Simulation summary

When an O atom (bonded to 3 Zn; 3.46 Å from the defect) at an O vacancy (charge +2; the missing O was bonded to 1 Ga and 3 Zn; nearest metals Zn at 2.3 Å, Zn at 2.8 Å, Zn at 3.3 Å, Zn at 3.3 Å and Zn at 3.6 Å) in amorphous Ga-Zn-O with Ga:Zn = 1:2 is calculated with DFT-r2SCAN (remark: such values missed their lab check; a learned potential made the glass; includes a lasting rearrangement of the glass), the NQCC C_Q for ¹⁷O is 5.06 MHz and the asymmetry parameter η of the electric field gradient tensor is 0.58.
We ran rev-vdW-DF2 on r²SCAN+rVV10 geometries on the reaction Sr-O + HCl → Sr-Cl + H-O of one molecule with one Sr-O bond in amorphous SrTiO$_{3}$ network (one Sr–O bond (2.48 Å, chosen for a low saddle-point energy), Sr under attack 7-fold coordinated by O, leaving O shared by 1 Ti and 3 Sr at 96°, 98° and 156° to the bond) (remark: the same calculation in r2SCAN+rVV10 missed its lab check on reaction energies; a learned potential made the glass; other bonds change too; the search is unsure in glasses with a metal; the molecule falls apart with no barrier; the attacked bond doesn't fully break) and found that its reaction energy relative to the gas-phase molecule and the pristine glass (negative = exothermic) is -1.62 eV.
We ran HSE06 ΔSCF on r²SCAN+rVV10 geometries on an O atom (in C8H19HfO3; bonded to H and Hf, and to Hf of the surface) of the adsorbed product of the step O-Hf(OtBu)3* + H2O → O-Hf(OH)(OtBu)2* + tBuOH (earlier: Hf(OtBu)4 binds at O-H and loses OtBu as tBuOH) on OH-terminated m-HfO$_{2}$($\bar{1}$11) (terminal OH: 2.3 nm⁻², bridging OH: 2.3 nm⁻²) (coverage 0.76 × 10¹⁴ cm⁻²) (remark: not checked against measurements; the product may have lower forms) and found that its O 1s CLS relative to O coordinated to 2 H in an isolated H$_{2}$O molecule is -2.51 eV.
When CH$_{3}$ adsorbed on the (111) surface of iridium precovered with 1.9 hfac per nm² (1.61 nm² cell, hfac: hexafluoroacetylacetonate) is calculated with rev-vdW-DF2 (remark: this method missed its lab check on clean surfaces; the clean surface's cell may differ in width), the shift in adsorption energy vs. the clean surface (positive if weaker) is 0.15 eV.
When polar orthorhombic (Pca21) ZrO2 with uncompensated vacancies on 3.12% of the O sites ((111) film at -2% biaxial strain, Zr32O62 cell, uniform polarization reversal with the polar and spacer layers swapping roles) is calculated with DFT (LDA) (remark: the same calculation in r2SCAN+rVV10 missed its lab check; real films switch at far lower fields), the intrinsic coercive field from max. dE/dP along the path, forward switching is 10.1 MV/cm and the intrinsic coercive field from the maximum slope of the switching path, backward is 9.7 MV/cm.
We ran PBEsol on HSE06 geometries on the iron–zinc complex (FeGa–ZnGa) in β-gallium oxide (charge -1, spin 5/2, on the Ga site with 4 O at a mean 1.84 Å and the Ga site with 6 O at a mean 2.00 Å, about C1 symmetry, nucleus: Ga with 6 O at 1.89 to 2.09 Å, 3.02 Å from the atom with the most spin) and found that its ⁶⁹Ga quadrupolar coupling constant C$_{Q}$ is -11.2 MHz and its Voronoi spin population of the atom is 0.009 electrons.
We ran CCSD(T)//ωB97X-D3(BJ) on the gas-phase ion-pair formation e⁻ + PPhCl2 → PPhCl⁺ + Cl⁻ + e⁻ (remark: not checked against measurements) and found that its thermochemical reaction threshold ΔE(0 K) is 7.21 eV.
When the aluminum–yttrium complex (AlHf–YZr) in ordered Hf$_{0.5}$Zr$_{0.5}$O$_{2}$ (space group Pc) (polar orthorhombic phase, Hf and Zr in alternate (001) planes, charge -1, spin 1/2, about C1 symmetry, nucleus: Y with 7 O at 2.13 to 2.45 Å, part of the defect, 2.45 Å from the atom with the most spin) is calculated with DFT-HSE06 (remark: this charge is never the stable one), the Voronoi spin population of the atom is -0.003 electrons and the d-projected spin magnetization within the atom's PAW sphere is -0.004 electrons.
We ran HISS on oxygen vacancy near the a-La$_{2}$O$_{3}$/a-SiO$_{2}$ interface (depth 2.9 Å in a-La$_{2}$O$_{3}$ from interface 2, site with 4 La bonds, Fermi level at the a-La$_{2}$O$_{3}$ valence-band maximum, referenced to O$_{2}$ molecules) (remark: one site in one model; includes a wider rearrangement of the stack; not converged with the cell's size; not checked against measurements) and found that its ΔE$_{f}$, charge state 0 is 6.45 eV.
When initially bare 4H-SiC(11$\bar{2}$0) after adsorption of 1.9 Cl per nm² (1.07 nm² surface cell) is calculated with rev-vdW-DF2//r²SCAN+rVV10 (remark: r2SCAN+rVV10 missed its lab check on level shifts), the shift of the vacuum level from the unmodified surface, relative to the potential deep in the slab is 0.29 eV.
When the etch step (*Ge)Ge(OH)3 + HF(g) → *GeH + GeF(OH)3(g) (HF breaking the last Ge-Ge back bond; once the site has reacted with 2 H2O) on H-terminated Ge(100)-(2×1) (one H per dimer atom) (1.28 nm² surface cell) is calculated with transition-state theory on HSE06-D3(BJ)//r²SCAN+rVV10 with a ωB97M-V cluster correction (remark: r2SCAN+rVV10 missed its lab check on barriers), the base-10 logarithm of the reaction rate in s⁻¹ per unoccupied site, starting from the gaseous reactant at 1 Torr and 25 °C is -23.5, the base-10 logarithm of the reaction rate in s⁻¹ per unoccupied site, starting from the gaseous reactant at 1 Torr and 250 °C is -12.3, the base-10 logarithm of the reaction rate in s⁻¹ per unoccupied site, starting from the gaseous reactant at 1 Torr and 600 °C is -6.3, the log10 of the rate constant in s⁻¹ for reaction from the adsorbed state at 25 °C is -20.8, the log10 of the rate constant in s⁻¹ for reaction from the adsorbed state at 250 °C is -6.4 and the log10 of the rate constant in s⁻¹ for reaction from the adsorbed state at 600 °C is 1.4.
We ran r²SCAN+rVV10 on rev-vdW-DF2 geometries on an ordered monolayer of the alcohol C10H5F17O (R-OH → RO* + H*, R = 1H,1H,2H,2H-perfluorodecyl, H* on a surface anion) on pristine (1$\bar{1}$02) face of the α polymorph of Al$_{2}$O$_{3}$ (coverage 3.08 molecules nm⁻², 3 per surface cell) (remark: not checked against measurements) and found that its energy of reaction per attached molecule starting from the unfunctionalised substrate and the gas (negative if downhill) is -2.72 eV.
When C on Si's site next to S on O's site in alpha-quartz SiO2 (space group P3221) (charge +1, spin 1/2, about C1 symmetry, nucleus: O with 2 Si at 1.61 to 1.62 Å, 2.96 Å from the atom with the most spin) is calculated with PBEsol on HSE06 geometries, the ¹⁷O isotropic hyperfine coupling constant is -0.23 MHz, the A$_{dip}$(¹⁷O) (A∥ = A$_{iso}$ + 2A_dip) is -4.96 MHz, the ¹⁷O quadrupole coupling constant is -4.78 MHz and the Voronoi spin population of the atom is 0.029 electrons.
When NiAl (CsCl-type) Σ7(321)[$\bar{1}$11] STGB with Mn substituted for Al (segregant areal density 3.26 nm^-2) is calculated with PBEsol + Landauer transport (remark: the same calculation in r2SCAN missed its lab check on pure metals' clean boundaries; the functionals differ widely on the added resistance; what a magnetic solute adds depends strongly on the functional; may not be converged), the AR_↑ is 1.24 fΩ m² and the spin-down specific resistance is 1.97 fΩ m².
When gaseous CrO2H(NMe2)⁻ (doublet, anion of: (dimethylamido)hydridodioxochromium) is calculated with ωB97X-D3(BJ), the net Hirshfeld charge on the Cr atom is 0.50 e, the Hirshfeld charge on each O atom is -0.48 e, the net Hirshfeld charge on the single-atom hydrogen ligand of the central chromium is -0.17 e, the Hirshfeld charge on the NMe2 ligand is -0.36 e, the Hirshfeld spin density on Cr is 0.99 and the spin population (Hirshfeld) of each oxygen atom is -0.04.
When a primary Se recoil in tungsten diselenide (2H polytype, bonded to 3 W, 150-atom cell at 0 K, at r2SCAN+rVV10's lattice) is calculated with r²SCAN molecular dynamics (remark: not checked against measurements), the average threshold displacement energy for any permanent damage, averaged over 6 random recoil directions is 33.4 eV, the minimum displacement threshold energy over 12 directions tested, for any lasting defect is 10.4 eV, the average threshold displacement energy for a Frenkel pair (not necessarily of the PKA), 6 randomly chosen directions is 33.4 eV and the lowest threshold displacement energy for a Frenkel pair, not necessarily of the struck atom, of 12 directions tried is 10.4 eV.
We ran rev-vdW-DF2 on the band of the scissor of CH2 bonded to C and N (mixed with the antisymmetric deformation of CH3 bonded to C; 2 modes per cell) at the reacting site after the step N-H* + Hf(NEtMe)4 → N-Hf(NEtMe)3* + HNEtMe on Si(100)-(2×1), with one NH2 and one H on each dimer, and every NH2 on the same side of the row (1.2 nm² cell) (remark: the product may have lower forms) and found that its intensity-weighted harmonic frequency ΣI_iω_i/ΣI_i is 1419 cm-1.
When an O atom (bonded to 1 In, 1 Ga and 2 Zn; 3.80 Å from the defect) at interstitial H (charge +1; as a hydroxyl; nearest metals Zn at 2.3 Å, Ga at 2.5 Å, Ga at 2.6 Å, In at 2.6 Å and In at 2.9 Å) in a-InGaZnO (In:Ga:Zn = 2:1:3) is calculated with DFT-r2SCAN (remark: not checked against measurements; a learned potential made the glass; without the cell's charged background, about 0.2 eV higher per unit of positive charge; with the core hole its sign may differ), the initial-state contribution to the O 1s binding energy shift from the average over O atoms in the defect-free film is -0.05 eV and the change in the atom's initial-state O 1s binding energy on introducing the defect is 0.07 eV.
We ran rev-vdW-DF2 on 4-layer GaSe with stacking sequence AbbA-BccB-CbbC-AccA (sites labeled bottom to top, uppercase for anions and lowercase for cations) (remark: not checked against measurements; sensitive to the choice of valence shells) and found that its interlayer distance between the facing atomic planes of layers 1 and 2 from the bottom is 3.205 Å, its interlayer distance between the facing atomic planes of layers 2 and 3 from the bottom is 3.242 Å and its interlayer distance between the facing atomic planes of layers 3 and 4 from the bottom is 3.205 Å.
We ran DD-PBE0 on HSE06 geometries on the fluorine–vacancy complex (FO–VO) in zircon-type hafnium silicate (charge -2, spin 1/2, about Cs symmetry, nucleus: Hf with 6 O at 2.09 to 2.33 Å and 1 F at 2.23 Å, 3.4 Å from the atom with the most spin) (remark: hardly checked against measurements for such a metal; the orbital term is left out, and may be large; the isotropic part lacks core polarization) and found that its A$_{iso}$(¹⁷⁷Hf) is -15.4 MHz and its axial part (A∥ − A$_{iso}$)/2 of the ¹⁷⁷Hf hyperfine tensor is -0.56 MHz.
We ran HSE06 ΔSCF on r²SCAN geometries on an O atom (of a hydroxyl; neighbours In at 2.34 Å (which has 6 O), In at 2.37 Å (6 O), In at 2.38 Å (5 O), In at 2.48 Å (6 O); H at 0.983 Å; 0.98 Å from the defect) at interstitial H (charge -1; as a hydroxyl; nearest metals In at 2.4 Å, In at 2.6 Å, In at 2.6 Å, In at 2.9 Å and In at 2.9 Å) in amorphous form of In$_{2}$O$_{3}$ (remark: a learned potential made the glass; it may ionize in a larger cell; metals trap two of the electrons, and in HSE06 such forms are almost never as stable as charge +1; includes a lasting rearrangement of the glass; without the cell's charged background, about 0.2 eV higher per unit of positive charge) and found that its oxygen 1s core-level binding energy minus its mean value in the film without defects is 1.09 eV.
We ran RPBE on Bi at the Σ13 (320)[001] symmetric tilt grain boundary in fcc Cu (one solute atom per 0.69 nm²) (remark: only its sign in r2SCAN was checked against measurements) and found that its Rice-Wang change in work of separation per solute atom, solute at its most stable site on either fracture surface (negative if embrittling) is -1.39 eV.
When O-vacancy defect near the interface between SiO$_{2}$ and Ge(001) (0.5 Å into the amorphous SiO2 from interface 1, total charge 0, reaction: Si-Ge + H2 → Si-H + H-Ge) is calculated with HISS (remark: one path at one site in one model; an end point may not be fully relaxed; may include a change elsewhere in the stack; more than one step, with one saddle converged; the path dips below its start; the reactants have a lower arrangement; not checked against measurements), the energy barrier from the initial state to the transition state is 0.96 eV.
When the manganese–scandium complex (MnGa–ScGa) in gallium nitride (charge +1, spin 3/2, about Cs symmetry, nucleus: Ga with 4 N at 1.93 to 1.98 Å, 3.25 Å from the atom with the most spin, mean of 2 alike) is calculated with DFT-HSE06 (remark: the sign means little, as η is near 1), the ⁶⁹Ga quadrupolar coupling constant C$_{Q}$ is 8.45 MHz and the η$_{Q}$ is 0.99.
We ran binary-encounter-Bethe (BEB) theory on G0W0 levels//ωB97X-D3(BJ) on gaseous AlHEt (name: ethylhydridoaluminium) (remark: not checked against measurements) and found that its k$_{iz}$ (Maxwellian, T$_{e}$ = 2 eV) is 6.6e-16 m³/s, its k$_{iz}$ (Maxwellian, T$_{e}$ = 3 eV) is 3.9e-15 m³/s, its k$_{iz}$ (Maxwellian, T$_{e}$ = 5 eV) is 2e-14 m³/s and its k$_{iz}$ (Maxwellian, T$_{e}$ = 10 eV) is 8.7e-14 m³/s.
When solid Cr(C10H21O)3O (C10H21O has SMILES CC(C)(C)C(C)([O-])C(C)(C)C) (C2/c phase, molecular solid, 4 formula units in each primitive cell) is calculated with rev-vdW-DF2, the average Cr-O bond distance is 1.724 Å, the shortest intermolecular oxygen–hydrogen contact distance is 2.44 Å, the shortest intermolecular carbon–hydrogen contact distance is 2.77 Å and the minimum intermolecular H–H distance is 2.23 Å.
We ran DFT-r2SCAN on an O atom (bonded to 3 Ga; 3.11 Å from the defect) at an O vacancy (charge 0; the missing O was bonded to 3 Ga; nearest metals Ga at 1.5 Å, Ga at 1.5 Å, Ga at 2.4 Å, Ga at 3.0 Å and Ga at 3.0 Å) in amorphous In-Ga-O with In:Ga = 1:2 (remark: not checked against measurements; a learned potential made the glass; with the core hole its sign may differ) and found that its initial-state contribution to the O 1s binding energy shift from the average over O atoms in the defect-free film is 0.23 eV and its change in the atom's initial-state O 1s binding energy on introducing the defect is 0.04 eV.
When palladium replacing zirconium (PdZr) in baddeleyite (zirconia) (total magnetic moment 1 μB for q = +1 and 0 μB for q = 0) is calculated with HISS (remark: the same atoms are lower as another defect), the ΔQ (+1/0) is 2.76 amu^½ Å and the peak atomic displacement for the +1/0 charge-state pair is 0.18 Å.
When a shorted capacitor of monoclinic (P21/c) Hf$_{0.5}$Zr$_{0.5}$O$_{2}$ (001) between O-ended RuO$_{2}$(100) electrodes (8 cation planes thick, ordered alloy, clamped to the polar phase's lattice, twofold axis a along the polar phase's long axis, rutile RuO2 strained to fit the film, abrupt single-domain model, at the narrower of its two interfaces) is calculated with r²SCAN+rVV10 (remark: not checked against measurements; the film reconstructed here), the area-normalised count of contacts from film hafnium to electrode oxygen is 5.0 per nm², the shortest Hf(film)–O(electrode) distance is 2.10 Å, the avg. contact length, film Hf to electrode O is 2.17 Å, the area-normalised count of contacts from film hafnium to electrode ruthenium is 7.6 per nm², the shortest Hf(film)–Ru(electrode) distance is 2.79 Å and the avg. contact length, film Hf to electrode Ru is 3.34 Å.
When an Al atom (in AlCl2; bonded to 2 Cl, and to Co of the surface) of reacted AlMeCl2 (split into AlCl2 (on Co) and CH3 (on Si)) on clean Si-Co-Si trilayer-terminated CoSi$_{2}$(111) (coverage 0.91 × 10¹⁴ cm⁻²) is calculated with r²SCAN+rVV10 (remark: other products may be lower), the shortest Al–Cl bond is 2.11 Å, the longest Al–Cl bond length is 2.13 Å, the Al–Co bond length to the surface is 2.36 Å and the vertical offset Δz from the highest non-H atom of the pre-adsorption surface is 1.8 Å.
We ran DFT-r2SCAN on an O atom (bonded to 3 Ga; 3.02 Å from the defect) at an O vacancy (charge 0; the missing O was bonded to 3 Ga; nearest metals Ga at 1.5 Å, Ga at 1.6 Å, Ga at 2.1 Å, Ga at 3.3 Å and Ga at 3.4 Å) in amorphous In-Ga-O with In:Ga = 1:5 (remark: not checked against measurements; a learned potential made the glass; with the core hole its sign may differ) and found that its initial-state contribution to the O 1s binding energy shift from the average over O atoms in the defect-free film is 0.40 eV and its change in the atom's initial-state O 1s binding energy on introducing the defect is -0.19 eV.
When an O atom (bonded to 4 In; 3.82 Å from the defect) at an O vacancy holding two H (charge +2; as one H on metal and a hydroxyl; the missing O was bonded to 2 In and 2 Zn; nearest metals In at 2.1 Å, In at 2.1 Å, Zn at 2.2 Å, Zn at 2.5 Å and Ga at 3.4 Å) in a-InGaZnO$_{4}$ obtained at a quenching rate of 3 K ps⁻¹ is calculated with DFT-r2SCAN (remark: not checked against measurements; a learned potential made the glass; without the cell's charged background, about 0.2 eV higher per unit of positive charge; with the core hole its sign may differ), the initial-state contribution to the O 1s binding energy shift from the average over O atoms in the defect-free film is 0.26 eV and the change in the atom's initial-state O 1s binding energy on introducing the defect is -0.14 eV.